First-principles data

| compound | symmetry | system | theory | result | expt. |
|---|---|---|---|---|---|
| SnNiCu$_2$ | F-43m, cubic | - | GGA-PBE | cell parameter a 6.071 Å; crystal density 9.038 g/cm3; ⟨d$_{NN}$⟩ 2.629 Å; shortest center-to-vertex distance in the Ni coordination polyhedron 2.629 Å; distance from Ni to its farthest first-shell neighbor 2.629 Å | - |
| Mg$_2$Ca$_2$OF$_6$ | Pmmn, orthorhombic | -1% equibiaxial strain in (001) | GGA-PBEsol | cell parameter a 6.949 Å; unit cell dimension b 7.366 Å; lattice constant c 5.233 Å; crystal density 3.208 g/cm3; ⟨d$_{NN}$⟩ 2.072 Å; shortest center-to-vertex distance in the O coordination polyhedron 1.988 Å | - |
| AlGaN$_2$ | P3m1, trigonal | under uniaxial strain of -0.5% in the [1-100] direction | GGA-PBEsol | cell parameter a 3.136 Å; lattice constant c 5.100 Å; crystal density 4.753 g/cm3; ⟨d$_{NN}$⟩ 1.907 Å; shortest center-to-vertex distance in the Ga coordination polyhedron 1.930 Å; distance from Ga to its farthest first-shell neighbor 1.959 Å | - |
| MnFe4B2P | I4/mcm | - | GGA-PBEsol | cell parameter a 5.415 Å; lattice constant c 10.11 Å; crystal density 7.414 g/cm3; ⟨d$_{NN}$⟩ 2.077 Å; shortest center-to-vertex distance in the Mn coordination polyhedron 2.159 Å; distance from Mn to its farthest first-shell neighbor 2.159 Å | - |
| GaIn$_2$NAs$_2$ | P3m1, trigonal | under 4.5 GPa pressure | GGA-PBE | cell parameter a 3.899 Å; lattice constant c 9.948 Å; crystal density 5.872 g/cm3; ⟨d$_{NN}$⟩ 2.353 Å; shortest center-to-vertex distance in the Ga coordination polyhedron 2.290 Å; distance from Ga to its farthest first-shell neighbor 2.443 Å | - |
| beta′-ZnAg | Pm-3m, cubic | - | GGA-PBEsol | cell parameter a 3.119 Å; crystal density 9.478 g/cm3; ⟨d$_{NN}$⟩ 2.701 Å; shortest interatomic distance involving Ag 2.701 Å | a = 3.16 Å (β', B2, medium-temperature phase) |
| WSiC2 | P3m1 | +0.75% biaxial strain in the (0001) plane | GGA-PBEsol | cell parameter a 3.112 Å; lattice constant c 22.08 Å; crystal density 8.463 g/cm3; ⟨d$_{NN}$⟩ 1.935 Å; shortest center-to-vertex distance in the W coordination polyhedron 1.967 Å; distance from W to its farthest first-shell neighbor 2.109 Å | - |
| Al$_2$InScO$_6$ | R3, rhombohedral | - | GGA-PBEsol | cell parameter a 5.110 Å; lattice constant c 13.25 Å; crystal density 5.148 g/cm3; ⟨d$_{NN}$⟩ 1.925 Å | - |
| Cr$_4$Na$_4$PAs$_3$ | Pmm2, orthorhombic | under uniaxial strain of +1.6% in the [001] direction | GGA-PBEsol | cell parameter a 4.023 Å; unit cell dimension b 8.047 Å; lattice constant c 6.883 Å; crystal density 4.141 g/cm3; ⟨d$_{NN}$⟩ 2.600 Å; shortest center-to-vertex distance in the Na coordination polyhedron 3.047 Å | - |
| Ga$_4$ZnHgS$_8$ | C2, monoclinic | under 3 GPa pressure | GGA-PBE | cell parameter a 12.07 Å; unit cell dimension b 5.183 Å; lattice constant c 10.35 Å; crystal density 4.543 g/cm3; ⟨d$_{NN}$⟩ 2.317 Å; shortest center-to-vertex distance in the S coordination polyhedron 2.294 Å | - |
| Cu3NbSe2S2 | Cmm2 | +1% biaxial strain in the (001) plane | r²SCAN | cell parameter a 7.840 Å; unit cell dimension b 8.090 Å; lattice constant c 5.553 Å; crystal density 4.768 g/cm3; ⟨d$_{NN}$⟩ 2.355 Å; shortest center-to-vertex distance in the Se coordination polyhedron 2.440 Å | - |
| ScInAlN3 | I4mm | -1% uniaxial strain along [110] | GGA-PBEsol | cell parameter a 3.141 Å; lattice constant c 13.18 Å; crystal density 5.843 g/cm3; ⟨d$_{NN}$⟩ 2.084 Å; shortest center-to-vertex distance in the N coordination polyhedron 2.041 Å; distance from N to its farthest first-shell neighbor 2.438 Å | - |